| Compound | Space group | Case | Method | Result | measured |
|---|---|---|---|---|---|
| Mo3 Re5 | P4/mmm | - | LDA | enthalpy of formation 0.16 eV per atom | - |
| tetrataenite (FeNi) | - | +1.2% strain applied along the [001] axis | WC | total magnetic moment per atom 1.57 Bohr magnetons per atom | unstrained Fe0.5Ni0.5 (alloy, Fm-3m): saturation moment per atom = 1.56 μB (single crystal, 300 K, disordered, volume magnetization) |
| Bi1 Sb1 Sc2 Ti2 | Cmcm | - | PBEsol | volume 20.8 Å³/atom | - |
| Ti5Mo3 | P4/mmm | -1.5% uniaxial strain along [001] | HSE06 | volume 16.2 Å³/atom | - |